According to r²SCAN-D4//ωB97X-D3(BJ), the gas-phase dissociative electron attachment e⁻ + CH2SH → H2CS + H⁻ (parent molecule: sulfanylmethyl radical) (remark: not checked against measurements) has an E_th (thermochemical, 0 K) of 1.41 eV.

At the ωB97M-V//ωB97X-D3(BJ) level, the gas-phase electron-impact dissociative ionization e + NbF₂Cl₃ → NbF₂Cl₂⁺ + Cl + 2e (remark: not checked against measurements) shows an E_th (thermochemical, 0 K) of 11.26 eV.

According to r²SCAN-D4//ωB97X-D3(BJ), the gas-phase dissociative ionization e⁻ + NbOCl2 → NbOCl + Cl⁺ + 2 e⁻ (remark: not checked against measurements) has an E_th (thermochemical, 0 K) of 17.93 eV.

At the r²SCAN-D4//ωB97X-D3(BJ) level, the gas-phase dissociative ionization e⁻ + HfCp(OMe)2 → HfCp(OMe)⁺ + OCH3 + 2 e⁻ (remark: not checked against measurements) shows an E_th (thermochemical, 0 K) of 10.81 eV.

At the B2GP-PLYP-D3(BJ)//ωB97X-D3(BJ) level, the dissociative attachment process e + NbF₂Cl₂ → F⁻ + NbFCl₂ in the gas phase (remark: not checked against measurements) shows an E_th (thermochemical, 0 K) of 2.22 eV.

According to ωB97M-V//ωB97X-D3(BJ), the gas-phase dissociative electron attachment e⁻ + InBr3(PMe3) → InBr2(PMe3)⁻ + Br (remark: not checked against measurements) has an E_th (thermochemical, 0 K) of 0.83 eV.

At the ωB97M-V//ωB97X-D3(BJ) level, the gas-phase electron-impact dissociative ionization e + TaOCl₂ → TaOCl⁺ + Cl + 2e (remark: not checked against measurements) shows an E_th (thermochemical, 0 K) of 13.22 eV.

According to r²SCAN-D4//ωB97X-D3(BJ), the gas-phase dissociative electron attachment e⁻ + B(NHMe)3 → B(NHMe)2⁻ + NHMe (remark: not checked against measurements) has an E_th (thermochemical, 0 K) of 4.68 eV.